Computed values

With HSE06, we obtain for barium substituting for aluminum in monoclinic GaAl7N8 (Cm, monoclinic) (an ordered alloy, on the 2a site with 4 N neighbours at a mean 1.90 Å) (remark: a lower state may be missing; not checked against measurements) a ZPL energy for electron capture by the 0 charge state of 3.65 eV, an E_rel (e⁻ capture at q = 0) of 0.77 eV, a ⟨ħω⟩ (e⁻ capture, initial q = 0) of 67 meV, a HR factor S, lower limit (e⁻ capture, charge state 0) of 11.6, a classical electron capture barrier for charge state 0 of 2.68 eV and a peak photon energy emitted if electron capture by the 0 charge state is radiative of 2.88 eV.

Calculations on Pb on Zn's site in zinc-blende ZnS (F-43m) with r²SCAN with HSE06 band edges yield a ZPL energy for electron capture by the +1 charge state of 2.19 eV, an E_rel (e⁻ capture at q = +1) of 0.45 eV, a ⟨ħω⟩ (e⁻ capture, initial q = +1) of 38 meV, a HR factor S, lower limit (e⁻ capture, charge state +1) of 11.9, a classical electron capture barrier for charge state +1 of 1.66 eV and a luminescence band width at 300 K for capture of an electron by the defect with charge +1 of 0.39 eV.

With DD-RSH-CAM, we obtain for palladium substituting for aluminum in tetragonal InAlP2 (P-4m2, tetragonal) a ZPL energy for electron capture by the 0 charge state of 1.55 eV, an E_rel (e⁻ capture at q = 0) of 0.18 eV, a ⟨ħω⟩ (e⁻ capture, initial q = 0) of 36 meV, a classical electron capture barrier for charge state 0 of 2.59 eV, a peak photon energy emitted if electron capture by the 0 charge state is radiative of 1.37 eV and a luminescence band width at 300 K for capture of an electron by the defect with charge 0 of 0.24 eV.

Calculations on silver substituting for scandium in cubic Sc2O3 (on the 8a site with 6 O neighbours at a mean 2.12 Å) with r²SCAN with HSE06 band edges yield a ZPL energy for electron capture by the -1 charge state of 2.90 eV, an E_rel (e⁻ capture at q = -1) of 1.05 eV, a ⟨ħω⟩ (e⁻ capture, initial q = -1) of 60 meV, a classical electron capture barrier for charge state -1 of 0.81 eV and a luminescence band width at 300 K for capture of an electron by the defect with charge -1 of 0.65 eV.

Calculations on ruthenium substituting for lanthanum in rhombohedral LaAlO3 (R-3c, rhombohedral) with DD-RSH-CAM yield a zero-phonon energy for hole capture at a centre of charge -1 of 3.36 eV, a reorganisation energy λ for hole capture by a centre of charge -1 of 1.05 eV, a mean energy of the phonons coupled to hole capture by a centre of charge -1 of 71 meV, a Huang–Rhys factor (lower bound) for hole capture in the -1 charge state of 14.9, a crossing-point barrier for nonradiative multiphonon hole capture by the center in charge state -1 of 1.27 eV and a photoluminescence peak energy for radiative recombination of a valence-band hole with the defect in charge state -1 of 2.31 eV.

With DD-RSH-CAM, we obtain for Ta on Bi's site in rhombohedral Bi2Te3 (R-3m) (remark: a charge may not be stable; this method missed its lab check on levels) a zero-phonon energy for hole capture at a centre of charge +1 of 0.41 eV, a reorganisation energy λ for hole capture by a centre of charge +1 of 0.11 eV, a photoluminescence peak energy for radiative recombination of a valence-band hole with the defect in charge state +1 of 0.30 eV and an emission linewidth at 300 K for hole capture by the +1 charge state of 0.18 eV.

Calculations on interstitial Ni in galena (PbS) (Fm-3m) with r²SCAN+rVV10 with HSE06 band edges (remark: a lower state may be missing; this method missed its lab check on levels) yield a ZPL energy for electron capture by the +1 charge state of 0.45 eV, an E_rel (e⁻ capture at q = +1) of 0.33 eV, a ⟨ħω⟩ (e⁻ capture, initial q = +1) of 15 meV and a classical electron capture barrier for charge state +1 of 0.01 eV.

Calculations on manganese substituting for boron in monoclinic Al7BN8 (Cm, monoclinic) (an ordered alloy) with DD-RSH-CAM (remark: this method missed its lab check on levels) yield a ZPL energy for electron capture by the 0 charge state of 3.99 eV, an E_rel (e⁻ capture at q = 0) of 0.86 eV, a ⟨ħω⟩ (e⁻ capture, initial q = 0) of 87 meV, a HR factor S, lower limit (e⁻ capture, charge state 0) of 9.9, a classical electron capture barrier for charge state 0 of 2.85 eV and a peak photon energy emitted if electron capture by the 0 charge state is radiative of 3.13 eV.